Computed values

When KTlNiF6 [P-31c, #163] is calculated with r2SCAN+U, the VBM offset between the two spin channels is 0.12 eV and the conduction band edge splitting ΔEc between spin channels is 0.05 eV.

When MgNiSiO4 [Pnma] is calculated with r2SCAN+U, the bulk modulus divided by modulus of rigidity is 1.76, the longitudinal speed of sound is 8.02 km s⁻¹, the shear wave velocity is 4.56 km s⁻¹, the Debye sound velocity vD is 5.07 km s⁻¹, the ΘD is 696 K and the minimum phonon thermal conductivity is 2.0 W/m-K.

We ran DFT-r2SCAN on VFeRuAl [F-43m, #216] and found that its unscreened plasma frequency is 0.92 eV, its Fermi velocity vF (rms) is 2.53 ×10⁵ m/s and its product of resistivity and mean free path is 154 ×10⁻¹⁶ Ω m².

We ran DFT-r2SCAN on La2MgIr2Al [Ibam, #72] and found that its calculated Eg^SOC is 0.00 eV.

We ran DFT-r2SCAN on HfZrCS [P6_3mc, #186] and found that its mean atoms-in-molecules (AIM) basin volume for Hf is 12.2 Å^3, its mean atoms-in-molecules (AIM) basin volume for Zr is 12.8 Å^3, its mean atoms-in-molecules (AIM) basin volume for C is 14.7 Å^3 and its mean atoms-in-molecules (AIM) basin volume for S is 21.0 Å^3.

When ZnInCl3 [Cc, #9] is calculated with r2SCAN+rVV10 shifted to the HSE06 gap, the direct absorption edge (α = 1 μm⁻¹) is 4.45 eV, the calculated E_onset − Eg is 0.06 eV, the direct absorption edge (α = 10 μm⁻¹) is 4.55 eV, the absorption coefficient at 589 nm from direct transitions is 0.00 per μm and the ideal solar conversion efficiency of a 0.5 micron thick PV cell without phonon-assisted absorption is 0.0 %.

We ran r2SCAN+rVV10 on C19H10AuClF4NPS [P-1, #2] and found that its minimum H–C interatomic distance is 1.08 Å, its minimum N–C interatomic distance is 1.30 Å, its minimum C–F interatomic distance is 1.33 Å, its closest C–C contact distance is 1.38 Å, its minimum C–S interatomic distance is 1.72 Å and its minimum C–P interatomic distance is 1.81 Å.

We ran r2SCAN+rVV10 shifted to the HSE06 gap on C15H12Ag2N4O6S [P-1, #2] and found that its direct absorption edge (α = 1 μm⁻¹) is 3.54 eV, its calculated E_onset − Eg is 0.07 eV, its direct absorption edge (α = 10 μm⁻¹) is 4.23 eV, its absorption coefficient at 589 nm from direct transitions is 0.00 per μm and its ideal solar conversion efficiency of a 0.5 micron thick PV cell without phonon-assisted absorption is 0.5 %.